| crystal | symmetry | system | functional | remark | surface energy [J/m2] |
|---|---|---|---|---|---|
| Cu<sub>2</sub>AgCo | R3m, #160 | (11-20) facet, 7.8 Å film | PET-OMat-S (machine-learned potential) | - | 1.21 |
| La<sub>3</sub>As<sub>2</sub>S | Immm, #71 | (010) facet, 9.0 Å film | HSE06 | doubtful: it includes the strain energy of another functional's geometry | 0.62 |
| Ir<sub>2</sub>Zr<sub>2</sub>La | I4/mmm, #139 | (100) facet, 4.5 Å film | BEEF-vdW | doubtful: it includes the strain energy of another functional's geometry | 1.46 |
| AuLiC<sub>2</sub> | P-6m2, #187 | (11-20) facet, 5.6 Å film | LDA | doubtful: it includes the strain energy of another functional's geometry | 0.43 |